Relaxed structures from a DFT study of an In vacancy near the interface of Al2O3 on In-terminated InP(001)

They can include metastable forms and reference structures, such as a clean host or a free molecule. Learned potentials proposed many of the starting structures, and made any amorphous part.

A periodic cell (Al116H4In111O196P96, charge -3), relaxed in HSE06:
523
Lattice="11.8136 11.8136 0 -11.8136 11.8136 0 0.3338 0.4991 31.6408" pbc="T T T"
O -4.261 10.61 0.023
O 7.562 10.599 0.014
In 0.38 11.938 0.035
In -5.385 5.595 0.081
In -11.42 11.926 0.056
In -5.361 17.399 0.064
In -2.822 3.027 0.238
In 2.714 3.224 0.245
In -0.227 6.194 0.213
In -2.81 14.848 0.247
In 2.686 15.038 0.224
In -0.226 18.001 0.18
In -5.836 11.878 0.361
In 5.986 11.867 0.36
In -2.993 9.127 0.66
In 8.835 9.12 0.653
In -8.921 9.136 0.982
In 2.888 9.138 0.975
P 4.49 4.662 1.567
P 4.471 16.468 1.567
P -1.516 4.61 1.749
P 7.314 7.407 1.748
P -1.306 10.686 1.749
P -4.427 13.528 1.702
P 7.385 13.523 1.7
P 1.481 1.65 1.82
P -4.511 7.412 1.758
P 1.391 7.405 1.846
P 10.513 10.681 1.752
P 1.469 13.464 1.811
P -1.508 16.436 1.751
P 1.387 19.213 1.835
P 4.519 10.648 2.036
P -7.294 10.651 2.042
In -0.005 3.144 3.217
In 3.073 6.048 3.216
In -0.033 9.088 3.24
In -2.881 12.04 3.184
In 8.936 12.04 3.18
In -5.933 15.019 3.165
In -0.008 14.958 3.219
In 5.874 15.019 3.158
In 3.066 17.862 3.216
In -0.026 20.893 3.243
In -2.979 6.066 3.261
In -5.853 8.963 3.312
In 5.964 8.956 3.297
In -2.976 17.879 3.266
In -8.886 12.107 3.394
In 2.921 12.11 3.379
P -1.48 1.707 4.73
P -4.454 4.6 4.726
P 1.537 4.597 4.675
P -1.47 7.56 4.702
P -4.347 10.524 4.677
P 7.467 10.518 4.664
P -1.482 13.521 4.736
P 4.492 13.547 4.74
P -4.45 16.414 4.735
P 1.535 16.409 4.679
P -1.469 19.373 4.707
P -7.392 7.565 4.763
P 4.428 7.564 4.758
P -10.328 10.512 4.758
P 1.485 10.516 4.752
P -7.316 13.551 4.753
In 0.058 6.098 6.147
In 5.968 11.994 6.146
In 0.002 0.212 6.193
In -2.948 3.16 6.208
In 2.984 3.17 6.224
In -5.881 6.1 6.217
In 5.93 6.098 6.221
In -8.844 9.067 6.237
In -2.909 9.058 6.196
In 2.967 9.066 6.225
In 8.899 9.058 6.192
In -5.841 11.999 6.169
In 0.002 12.023 6.194
In -2.951 14.969 6.221
In 2.985 14.978 6.218
In 0.056 17.908 6.153
P -1.435 4.642 7.641
P 4.479 10.547 7.649
P 1.5 1.679 7.667
P 4.453 4.639 7.698
P -4.398 7.594 7.668
P 1.497 7.573 7.667
P 7.411 7.597 7.668
P -7.337 10.549 7.665
P -1.449 10.536 7.678
P 10.356 10.539 7.67
P -4.401 13.474 7.689
P 1.505 13.489 7.668
P 7.407 13.472 7.661
P 4.458 16.444 7.689
P -1.434 16.454 7.65
P 1.493 19.384 7.673
In 0.03 3.169 9.146
In -2.895 6.125 9.133
In 0.025 9.053 9.149
In -8.822 12.027 9.149
In 2.999 12.017 9.138
In 0.029 14.973 9.149
In 5.956 14.969 9.145
In -2.904 17.937 9.133
In 0.017 20.875 9.142
In 2.975 6.116 9.162
In -5.867 9.075 9.16
In 5.93 9.069 9.154
In -2.915 12.007 9.174
In 8.883 12.015 9.151
In -5.873 14.97 9.162
In 2.984 17.921 9.151
P 1.485 4.663 10.627
P -1.433 7.58 10.635
P 4.471 7.574 10.625
P -4.394 10.54 10.64
P 1.516 10.533 10.595
P 7.41 10.541 10.626
P -7.354 13.505 10.623
P -1.425 13.489 10.629
P 4.475 13.503 10.607
P 10.358 13.501 10.604
P -4.374 16.464 10.6
P 1.491 16.473 10.622
P 7.445 16.457 10.597
P -1.447 19.407 10.631
P 4.482 19.372 10.605
P 1.49 22.357 10.594
In 2.977 20.856 12.032
In -2.879 3.203 12.1
In 2.98 3.187 12.086
In 5.972 6.11 12.114
In -2.917 9.05 12.119
In 2.949 9.024 12.078
In 8.87 9.052 12.111
In 0.051 11.993 12.111
In 11.821 12.013 12.091
In -5.846 12.06 12.123
In 5.966 12.055 12.104
In -2.907 14.986 12.094
In 3.002 15.003 12.062
In 0.031 17.947 12.137
In 6 17.94 12.11
In 0.031 6.122 12.164
P -7.367 10.503 13.444
P 1.43 1.751 13.499
P 4.456 10.517 13.473
P 1.543 13.529 13.518
P 4.49 16.458 13.544
P -1.431 4.634 13.646
P 4.496 4.63 13.552
P -4.35 7.564 13.622
P 1.5 7.612 13.64
P 7.445 7.572 13.626
P -1.446 10.531 13.567
P 10.314 10.549 13.573
P -4.371 13.569 13.572
P 7.444 13.567 13.557
P -1.434 16.453 13.593
P 1.502 19.456 13.589
In -8.821 12.089 14.828
In 3.014 12.004 14.931
In 2.975 6.032 15.041
In 5.934 9.129 15.004
In -5.751 9.246 14.991
In 0.062 14.961 15.047
In 3.057 17.986 14.999
In -0.091 9.016 15.13
In -2.927 12.027 15.053
In 8.899 12.096 15.062
In -5.953 14.935 15.135
In 5.95 15.008 15.068
In -2.923 17.854 15.143
In -0.046 20.889 15.083
In 0.078 3.197 15.167
In -2.869 6.107 15.18
P -6.972 12.93 16.259
P 1.388 10.715 16.402
P 4.661 13.26 16.431
P 1.626 16.46 16.441
P 4.568 19.481 16.43
P 1.394 22.572 16.363
P 4.519 7.577 16.473
P 7.262 10.746 16.471
P -4.542 10.824 16.51
P -1.364 13.485 16.513
P 1.863 4.35 16.551
P 10.385 13.47 16.621
P -1.367 19.287 16.644
P -4.404 16.391 16.652
P 7.376 16.446 16.65
P -1.34 7.441 16.773
In 2.85 20.893 17.541
In 2.851 9.059 17.573
In 8.792 9.105 17.579
In -3.042 9.185 17.633
In 3.09 14.754 17.617
In 6.276 6.438 17.959
In -5.556 6.54 17.986
In 0.673 5.925 18.069
In 0.293 12.337 18.122
In -8.374 13.74 18.065
In 8.796 14.805 18.11
In -2.704 14.98 18.119
In 0.284 0.442 18.186
In 0.353 17.84 18.176
O 1.379 19.626 18.39
O 1.41 7.806 18.454
In 6.026 12.141 18.477
H -1.625 16.374 18.541
O 7.258 8.109 18.625
O -4.61 8.201 18.658
O 1.498 13.949 18.738
O 1.458 2.06 18.77
O 7.757 13.208 19.136
O -7.311 15.068 19.213
O 4.434 15.151 19.156
H -2.228 4.013 19.257
O -9.352 10.066 19.344
O -3.313 13.518 19.307
O 2.591 10.042 19.385
O 8.575 10.225 19.403
O -3.242 10.239 19.523
O 3.427 6.001 19.726
O 3.522 17.886 19.678
O 5.582 10.246 19.821
O 4.275 12.482 19.766
O -7.931 12.552 19.834
O 0.66 4.732 19.873
Al 1.107 8.684 19.937
Al 7.084 9.298 19.937
O 0.777 16.597 19.865
Al 1.132 20.57 19.85
Al 4.6 4.775 20.004
Al -4.838 9.399 19.991
O -0.32 11.906 20.034
Al 4.662 16.652 20.001
O -5.741 17.625 19.977
O 6.155 17.629 19.991
O -0.542 21.182 20.024
O -0.499 9.428 20.122
O -6.451 10.029 20.096
O 11.478 11.822 20.099
Al 1.124 3.029 20.203
Al 1.154 14.9 20.167
Al 10.042 10.708 20.348
Al -7.997 10.823 20.298
Al 3.892 10.814 20.313
Al -1.758 10.758 20.407
Al 4.362 14.062 20.727
Al -7.386 14.021 20.788
O 0.018 18.982 20.78
O 0.081 7.232 20.889
Al 7.96 13.257 20.948
O -0.377 14.47 20.935
O -0.397 2.541 20.987
Al -3.708 13.317 20.969
O -5.484 13.971 21.106
O 6.246 14.001 21.109
Al 3.182 18.684 21.148
O 2.569 3.024 21.241
Al 3.133 6.828 21.19
O 2.339 8.356 21.211
O 2.584 14.806 21.216
O 2.298 20.155 21.162
Al 0.467 5.636 21.368
O 7.133 8.25 21.419
O -4.606 8.269 21.446
O 9.515 12.325 21.352
Al 0.516 17.462 21.374
Al 6.198 6.702 21.54
Al -5.561 6.753 21.543
O -2.116 12.309 21.552
O -7.025 15.818 21.616
O 4.773 15.844 21.586
Al -0.919 20.273 21.597
Al -0.888 8.525 21.695
O 9.49 9.702 21.741
Al -0.381 12.817 21.655
O 8.527 14.916 21.671
Al 11.357 12.673 21.777
O -3.241 14.983 21.781
O -2.24 9.787 21.88
O -8.738 10.714 22.022
O 3.178 10.704 22.04
Al -1.553 3.331 22.102
O -4.399 11.97 22.114
O 7.29 11.964 22.124
Al -5.098 15.486 22.118
Al 6.698 15.508 22.1
O 2.18 17.515 22.122
O 2.125 5.684 22.159
O 4.57 6.945 22.205
Al -1.521 15.184 22.151
O 4.603 18.776 22.189
O -0.898 4.985 22.337
O 4.263 13.055 22.334
O -7.475 13.01 22.358
O -0.83 16.813 22.37
O -4.856 5.452 22.55
O 1.198 12.718 22.544
O -10.604 12.781 22.541
O -4.859 17.264 22.547
Al 3.061 4.114 22.607
Al 3.081 15.938 22.589
O -1.985 7.494 22.727
Al 8.387 8.625 22.748
Al 2.168 9.325 22.695
O -2.015 19.277 22.674
O 0.312 20.975 22.708
Al 2.136 21.123 22.654
Al -3.41 8.655 22.785
O 0.345 9.279 22.776
Al -5.777 12.876 22.75
Al 5.947 12.919 22.768
Al -8.96 12.24 22.933
Al 8.942 11.493 23
Al 2.85 12.211 22.977
Al -2.835 11.489 23.109
O 10.826 11.539 23.264
O -0.873 2.375 23.442
O -0.795 14.133 23.373
O 6.507 14.509 23.547
Al -1.544 6.065 23.64
O -5.333 14.504 23.564
Al -1.526 17.899 23.636
O 1.588 3.765 23.792
O -1.069 11.615 23.829
O 1.606 15.592 23.758
O 2.87 19.959 23.822
Al 0.996 2.084 23.948
O 4.135 4.81 23.877
O 2.878 8.15 23.859
O 4.155 16.629 23.856
Al 3.812 18.432 23.944
Al 3.796 6.606 23.983
O -3.384 10.001 24.026
O 8.464 10.007 23.954
Al 1.014 13.906 23.954
Al -0.047 22.114 24.032
O -4.262 7.697 24.109
O 7.549 7.709 24.093
Al -4.464 5.973 24.218
Al -0.007 10.316 24.187
O 8.785 12.927 24.152
O -3.081 12.99 24.171
Al -4.446 17.787 24.21
O 1.748 22.17 24.319
O -2.83 5.166 24.432
O 1.82 10.39 24.376
O -2.807 17.007 24.435
O -5.686 12.25 24.545
O 6.101 12.272 24.544
O -9.057 13.134 24.498
O 2.761 13.144 24.505
O -0.092 6.38 24.619
O -0.076 18.237 24.599
Al -4.559 13.594 24.822
Al 7.291 13.564 24.777
Al 1.17 5.11 24.905
Al 1.174 16.944 24.883
O 5.212 6.822 25.009
Al -1.488 13.187 24.953
O 5.204 18.634 25.011
Al 10.254 13.446 25.068
Al 2.416 9.009 25.331
Al 2.382 20.821 25.286
O 0.217 1.438 25.404
O 2.608 5.94 25.443
Al -3.686 8.921 25.411
Al 8.145 8.958 25.373
O 0.271 13.334 25.449
Al -6.773 16.573 25.407
O -4.997 16.619 25.408
Al 5.014 16.608 25.415
O 6.794 16.63 25.429
O 2.621 17.758 25.421
O -0.844 21.395 25.436
O -0.808 9.486 25.52
O -5.505 9.572 25.719
O 6.322 9.594 25.685
O -2.393 7.534 25.827
O -2.383 19.397 25.8
Al -3.316 4.11 25.91
Al -0.424 7.745 25.934
O -1.641 15.079 25.94
Al -3.271 15.887 25.895
Al -0.444 19.617 25.907
O -1.643 3.302 25.983
Al -5.814 11.281 26.003
Al 5.992 11.296 26.007
Al -8.174 13.345 26.018
Al 3.633 13.36 26.036
Al 5.394 8.17 26.145
O -7.256 14.928 26.121
O 4.536 14.951 26.123
Al -6.445 8.161 26.167
O -4.086 14.311 26.317
O 7.763 14.302 26.255
O 1.28 8.296 26.442
O -8.106 8.819 26.413
O 3.744 8.823 26.446
O 1.243 20.15 26.421
O 1.003 4.313 26.497
O -2.107 12.202 26.498
O 9.698 12.262 26.489
O 1.007 16.141 26.468
O -7.298 11.937 26.691
O 4.511 11.945 26.697
Al -1.545 10.47 26.944
Al 10.268 10.516 26.915
Al 0.706 1.011 27.005
O -3.203 9.646 27.019
O 8.609 9.689 26.985
Al 0.712 12.822 27.032
O 4.53 5.42 27.112
Al 2.616 16.947 27.141
O 4.511 17.251 27.119
Al 2.63 5.127 27.154
O -0.668 6.504 27.234
O 0.257 11.189 27.249
Al -0.444 15.37 27.195
O -0.673 18.349 27.193
Al -2.426 18.395 27.246
Al -0.444 3.593 27.259
Al -2.426 6.577 27.288
O 2.348 13.349 27.297
O -9.474 13.351 27.274
O 0.232 23.018 27.258
O -5.222 7.519 27.383
O 6.597 7.53 27.366
O -4.957 12.058 27.384
O 6.854 12.079 27.38
O -3.115 16.803 27.448
O -3.133 4.993 27.47
Al -3.421 13.012 27.551
Al 8.38 13.036 27.572
Al 2.626 8.136 27.819
Al 2.607 19.965 27.791
Al -6.999 15.539 27.88
Al 4.794 15.555 27.883
O -0.342 1.996 28.064
O -0.335 13.809 28.075
O 1.987 18.283 28.14
O 2.002 6.452 28.17
O 3.067 3.857 28.384
Al 5.602 6.353 28.354
Al -3.983 8.731 28.388
Al 7.835 8.748 28.355
O -0.912 9.368 28.445
O 3.052 15.682 28.386
Al 5.579 18.174 28.365
O -0.918 21.176 28.405
Al -6.491 12.31 28.472
Al 5.323 12.321 28.48
Al 0.33 17.913 28.533
Al 0.349 6.102 28.58
O 4.24 7.679 28.594
O -6.973 13.981 28.605
O 4.84 13.994 28.601
O -5.577 16.43 28.639
O 4.232 19.521 28.568
O 6.207 16.445 28.651
O -2.857 19.183 28.714
O -0.158 4.425 28.846
O -2.852 7.357 28.759
Al 0.405 10.426 28.806
O -3.054 14.41 28.761
O 8.681 14.429 28.754
O -0.162 16.234 28.791
Al 0.398 22.225 28.794
O 2.012 9.585 28.88
Al -8.794 13.819 28.908
Al 3.022 13.828 28.921
Al -3.851 15.982 28.91
Al 7.923 16 28.932
O 2.001 21.397 28.874
O -5.361 9.7 29.043
O 6.451 9.707 29.023
O -2.773 12.002 29.026
O 9.057 12.016 29.023
O -8.167 12.006 29.267
O 3.659 12.017 29.284
Al -1.411 13.108 29.376
Al 10.455 13.061 29.388
Al -1.626 8.311 29.737
Al -6.553 8.593 29.697
Al 5.276 8.588 29.696
Al -1.631 20.121 29.703
O -0.191 7.085 29.848
O -0.212 18.881 29.816
O -3.087 9.448 29.904
O 8.731 9.455 29.871
Al -4.046 10.992 29.872
Al 7.776 10.994 29.864
O -0.161 11.768 29.878
O -0.145 23.557 29.889
O -5.745 7.043 30.046
O 6.106 7.044 30.033
Al -8.785 10.574 29.958
Al 3.04 10.577 29.959
O -5.472 12.158 29.957
O 6.355 12.163 29.953
O 1.709 2.167 30.131
O 1.71 13.994 30.138
Al 0.492 15.279 30.149
Al 0.505 3.458 30.192
O -3.688 16.541 30.64
O -0.971 2.465 30.745
O -3.71 4.738 30.657
O -7.624 9.47 30.725
O 4.204 9.472 30.724
O -0.97 14.296 30.748
H -7.56 14.758 30.892
H 4.246 14.782 30.876
O 1.243 4.689 31.231
O 1.224 16.513 31.199
O -9.725 10.891 31.399
O 2.085 10.895 31.392
O -1.339 8.29 31.517
O -1.329 20.115 31.482
